First-principles data

PBEsol gives cubic ZnIrHfCa (F-43m, No. 216) a lattice constant a of 6.641 Å, a density of 10.80 g/cm³, a mean distance to the nearest neighbour of 2.876 Å and a shortest distance between two atoms of 2.876 Å.